First-principles data

When monoclinic FePTe3 [C2/m] is calculated with PBEsol (remark: doubtful: the average over energy may be far from the value at the Fermi level itself, and can even change the other way), the density of states N(E) averaged over approximately EF ± 0.2 eV is 0.524 states/eV per atom.
When monoclinic InCs6As3 [P21/m] is calculated with r2SCAN+D3(BJ)-ATM, the effective mass of electrons is 0.25 m0.
We ran PET-OMAD-S (machine-learned potential) on a (11-20) slab of rhombohedral ordered YSc0.5In0.5N2 [R-3m] (6.8-Å-thick slab) and found that its surface energy σ is 2.01 J/m2.
When a (11-20) slab of trigonal ordered Mg0.5Cd0.5Te [P3m1] (9.3-Å-thick slab) is calculated with HSE06@PBE, the EA is 3.44 eV.